Simulation summary

According to r2SCAN meta-GGA, PdAg2Zn3 in No. 123 has a ΔHf of -0.21 eV/atom. At the r2SCAN meta-GGA level, Pt7Ag6 in R-3m shows a ΔHf of -0.01 eV/atom. At the r2SCAN meta-GGA level, Hf2NbSi2 in No. 127 shows a ΔHf of -0.86 eV/atom. According to r²SCAN+rVV10, K3NpSn2S6 in No. 12 has a ΔHf of -1.26 eV/atom. At the r²SCAN+rVV10 level, C14H8Cl2O2 in No. 13 shows a ΔHf of -0.13 eV/atom. According to r2SCAN meta-GGA, CaRh2As2 in No. 139 has a ΔHf of -0.84 eV/atom. At the r2SCAN meta-GGA level, Ba2Mg6Zn in No. 12 shows a ΔHf of -0.03 eV/atom. At the r2SCAN meta-GGA level, LaY3Ga4 in No. 123 shows a ΔHf of -0.63 eV/atom. At the r²SCAN+rVV10 level, Bi16Te3 in No. 166 shows a ΔHf of -0.07 eV/atom. According to r²SCAN+rVV10, Cs2KCa2Cl7 in No. 139 has a ΔHf of -2.58 eV/atom. At the r2SCAN meta-GGA level, Sc6SbP2Se3 in No. 12 shows a ΔHf of -1.70 eV/atom. According to r2SCAN meta-GGA, Nb2Pt9Ag in No. 123 has a ΔHf of -0.52 eV/atom. According to r2SCAN meta-GGA, ScTiAs in P4/nmm has a ΔHf of -1.12 eV/atom. At the r²SCAN+U level, KMgUBr6 in No. 163 shows a ΔHf of -1.81 eV/atom. At the r2SCAN meta-GGA level, YMg6Zr in P4/mmm shows a ΔHf of -0.04 eV/atom. At the r²SCAN+rVV10 level, KNp2S4 in No. 10 shows a ΔHf of -1.89 eV/atom. At the r2SCAN meta-GGA level, Ba2GeSi in No. 38 shows a ΔHf of -0.62 eV/atom. At the r2SCAN meta-GGA level, La5Zn4Al in P4/mmm shows a ΔHf of -0.34 eV/atom. According to r²SCAN+rVV10, Ba2AgBi in No. 123 has a ΔHf of -0.71 eV/atom. According to r2SCAN meta-GGA, MgSnF6 in No. 149 has a ΔHf of -3.15 eV/atom. According to r²SCAN+rVV10, Ba7BiS5 in No. 63 has a ΔHf of -2.09 eV/atom. According to r2SCAN meta-GGA, La2IrAl8 in No. 123 has a ΔHf of -0.50 eV/atom. According to r2SCAN meta-GGA, Sc4TiZn5 in No. 123 has a ΔHf of -0.36 eV/atom. According to r2SCAN meta-GGA, Y3Zn7Ga4 in C2/m has a ΔHf of -0.49 eV/atom.